At the HSE06 level, tetragonal (P42/nmc) Hf0.5Zr0.5O2 with Sr on 6.25% of the cation sites and Ta on 12.5% of the cation sites (stress-free, one quasi-random Hf13Zr13Ta4Sr2O64 cell) (remark: not checked against measurements; the tetragonal cell is distorted, and is tetragonal only on average) shows a calculated E_gap (counting any defect levels) of 5.2 eV.
At the DD-PBE0 on r²SCAN+rVV10 geometries level, a (111)-oriented BaTiO3/BaSnO3 perovskite superlattice (periodic 2/2 stack of cation planes, vanishing stress tensor, sp. gr. R-3m) (remark: not checked against measurements; its symmetry isn't settled) shows a calculated E_gap of 4.2 eV.